First-principles data

crystal & symmetry & case & method & remark & isotropic hf interaction constant a of ⁶⁹Ga [MHz] & axial hyperfine coupling constant b of ⁶⁹Ga (with A∥ = a + 2b) [MHz] \\
\hline
wurtzite gallium(III) nitride & - & Rh interstitial (Rh_i), charge +2, spin 1/2, about Cs symmetry, nucleus: Ga with 4 N at 1.82 to 2.07 Å and 1 Rh at 2.29 Å, 2.29 Å from the atom with the most spin & DFT-HSE06 & the isotropic part lacks core polarization & -30.7 & 1.51 \\
beta-gallium(III) oxide & - & Sr-for-Ga substitution (Sr_Ga), charge +1, spin 1, on the Ga site with 6 O at a mean 2.00 Å, about Cs symmetry, nucleus: Ga with 4 O at 1.82 to 1.87 Å, 2.9 Å from the atom with the most spin, mean of 2 alike & DD-PBE0 on HSE06 geometries & a lower, rearranged state exists; the isotropic part lacks core polarization & -17.9 & -0.38 \\
zinc-blende GaAs & F-43m & Te on As's site next to a vacancy of Ga, charge -1, spin 1/2, about Cs symmetry, nucleus: Ga with 4 As at 2.45 to 2.47 Å, 2.45 Å from the atom with the most spin & DFT-HSE06 & sensitive to the k-mesh; the isotropic part lacks core polarization & -47.9 & 3.00 \\